DFT results

Within PET-OMat-S (machine-learned potential), Cr1 Ru8 [I4/mmm] is found to have an atomic volume of 13.6 Å^3/atom.
LiNbRhGa [F-43m] was studied in HSE06, where its D<sub>calc</sub> equals 8.061 g cm⁻³, its mean NN distance equals 2.632 angstrom, its cell parameter a equals 6.078 angstrom and its average of the 8 shortest interatomic distances from the Ga site equals 2.632 angstrom.
Mn1 Te4 Ti1 [C2/m] was studied in MS1, where its magnetic moment per atom equals 0.55 Bohr magnetons per atom.
Within LDA, C<sub>6</sub>H<sub>16</sub>O<sub>14</sub> [P-1] is found to have a theoretical band-gap energy of 4.88 eV.